Simulation summary

α-quartz SiO₂ in #154, hydrogen-aluminum pair (Hᵢ–Al_Si), charge 0, C1 symmetry, local vibrational mode: the only one, mainly a stretch of O-H; DFT (r2SCAN); harmonic wavenumber 3519 cm-1; harmonic wavenumber (D in place of the defect's H) 2562 cm-1; harmonic wavenumber (¹⁸O in place of ¹⁶O at an O 0.98 Å from the defect's H) 3507 cm-1
wurtzite AlN co-doped with Ga (8.33% of cation sites) and La (8.33% of cation sites), stress-free, one quasi-random Al40Ga4La4N48 cell; hybrid DFT (HSE06) (remark: the same calculation in r2SCAN+rVV10 missed its lab check); electromechanical coupling kt² 6.3 %
electron-impact ion-pair formation from gas-phase SiF₂Br₂ giving SiF₂Br⁺ and Br⁻; CCSD(T)//ωB97X-D3(BJ) (remark: not checked against measurements); thermochemical threshold energy at 0 K 9.18 eV
rutile TiO₂ with 2 Ti replaced by Y and 1 oxygen vacancy in a supercell of 8 formula units, lowest arrangement found, (110) film clamped to the lattice of RuO2, space group Cm, the ideal rutile cell's axes a ≤ b, single domain at 0 K and fixed strain; DFT (LDA) (remark: the same calculation in r2SCAN+rVV10 missed its lab check; the rutile cell is partly reconstructed; for one orientation of the dopants; the cell is polar, so this may be a frozen ferroelectric's response; undoped rutile TiO2 comes out much too soft); lowest principal static permittivity 14.3; middle principal static permittivity 36.7; highest principal static permittivity 48.2